Calculated properties

Nb4MoGa in P4/mcc by HSE06 -> V/N 17.6 Å3/atom
Sn3Si in Imm2, at 1 GPa by r²SCAN -> V/N 30.4 Å3/atom
C9H5N in P-1 by HSE06+BSE -> exciton binding energy (lowest direct state) 1.759 eV, lowest optically allowed excitonic transition energy 2.522 eV
CrCo2PdN in P4/mmm, uniaxially strained by +2.4% along [001] by LAK -> calculated energy band gap 0.00 eV
Mn2Ni4SiGe in P4/mmm by PBEsol -> second-order elastic constant C13 195.3 GPa, second-order elastic constant C33 211.5 GPa, second-order elastic constant C44 97.12 GPa, largest atomic spin magnetic moment 3.237 μ_B, Hill-averaged Poisson ratio 0.409, isotropic aggregate V_P 5.410 km/s
FrRbK2Cl4 in P2/m, lattice fixed to that of CsRbK2Cl4 by HSE06 -> calculated E_g^dir 5.999 eV, 50th-percentile optical transition energy 11.93 eV
TaCoNiGa in F-43m by PBEsol -> near-Fermi-level density of states (DOS, window half-width ≈ 0.2 eV) 0.975 states/eV per atom, ⟨v_F⟩ 2.149 10⁵ m/s
Ga4PAsSb2 in Amm2 by LDA -> frequency of the lowest Γ-point optical mode (negative values denote imaginary frequencies) 44.44 cm-1
Li3AuTe2 in I4_132 by r²SCAN -> effective mass of electrons 0.41 m_0
Y5SbBi4 in I4/m by vdW-DF3-opt1 -> V/N 30.2 Å3/atom
TaIrAgAl in F-43m by PBEsol -> V/N 15.6 Å3/atom
SrSnTi2O6 in R3 by MACE-MPA-0 (machine-learned potential) (remark: doubtful: it relaxed to a cell whose proportions differ from the given one's by over 8%) -> enthalpy of formation -2.82 eV per atom
Cs2BaSrTe2F2 in P4mm, at 1.5 GPa by evGW0@PBEsol -> calculated E_g^dir 2.543 eV
LaSbO4 in I4_1/a by HSE06 -> cell length a 5.416 Å, unit cell dimension c 11.70 Å, ρ 6.284 g/cm³, mean NN distance 1.990 Å
Pb6CdSnSe8 in P2/m by SevenNet-0 (machine-learned potential) -> enthalpy of formation -0.54 eV per atom
InGeTe4 in Cmc2_1, at 1.5 GPa by HSE06 -> calculated energy band gap 0.00 eV
CO2 in R-3m, at 1 GPa by HSE06+BSE -> exciton binding energy (lowest direct state) 5.047 eV, lowest optically allowed excitonic transition energy 8.001 eV, lowest photon energy hν with α ≥ 10 μm⁻¹ 7.767 eV, optical reflectivity at a wavelength of 589 nm 4.650 %, real refractive index (589 nm) 1.550 [experiment: CO2 (cubic) at ambient pressure: refractive index = 1.4 (at 589 nm, solid CO2)]
Sn2Ge4SeTe5 in C2/m by PBEsol -> enthalpy of formation -0.17 eV per atom
Tl2ZnF4 in I4/mmm by GW (G0W0 from HSE06) -> calculated E_g^dir 6.302 eV
Nb8Pt in Fmmm by MACE-MPA-0 (machine-learned potential) -> enthalpy of formation -0.16 eV per atom
La5PSb4 in I4/mmm by HSE06 -> calculated energy band gap 0.00 eV
Rb2Ga2As2O in C2/m by PBEsol -> V/N 24.0 Å3/atom
LiF2H in R-3m by PBEsol (remark: without LO-TO splitting) -> ω_max(Γ) 1904 cm-1
La2Ni3MnGe4 in P-4m2 by PET-OMat-S (machine-learned potential) -> modulus of rigidity (Hill average) 45.75 GPa, Young's modulus E in the Hill approximation 118.5 GPa, second-order elastic constant C11 155.0 GPa, second-order elastic constant C12 50.12 GPa, second-order elastic constant C13 79.47 GPa, second-order elastic constant C33 140.1 GPa